GAM run on Co2Pd6Ni (Fmmm) finished: average DOS within approximately ±0.2 eV of the Fermi level = 1.174 states/eV per atom, spin polarization near the Fermi level = -77.21 %, largest local spin magnetic moment μ_spin = 2.198 Bohr magnetons